Calculated properties

- GaInS4Zn (I-4), temperature: 300, doping: 19: r2SCAN's bands with HSE06's correction to the gap (without spin-orbit coupling) theoretical band gap of the bands used, negative for an overlap 3.06 eV
- CuLi3Se4Ti (P-42m), temperature: 600, doping: 21: r2SCAN's bands with HSE06's correction to the gap (without spin-orbit coupling) theoretical band gap of the bands used, negative for an overlap 2.37 eV
- Tl2SnCl6 (Fm-3m), temperature: 600, doping: 21: r2SCAN's bands with HSE06's correction to the gap (without spin-orbit coupling) theoretical band gap of the bands used, negative for an overlap 3.47 eV
- SrNdON (P4/mmm), temperature: 600, doping: 20: r2SCAN's bands with HSE06's correction to the gap (without spin-orbit coupling) (remark: 4f levels left out) theoretical band gap of the bands used, negative for an overlap 1.08 eV